DFT results

[r²SCAN] hexagonal BeMn3Nb2 in No. 194: net magnetic moment μ = 0.0 μB per atom
[PBEsol] cubic ZnCo2Fe in No. 225: largest site-resolved magnetic moment = 2.59 Bohr magnetons, μ_0M = 1.25 T, Fermi-level spin polarization magnitude = 55 %, energy advantage of parallel spin alignment over the best alternative arrangement = 114 meV per magnetic atom
[r²SCAN] orthorhombic CoCrSi in No. 62, (2 1 0) slab: surface energy σ = 2.3 J/m²
[r²SCAN] trigonal Nb2Sc4C3O3 in No. 164: heat of formation = -2.0 eV/atom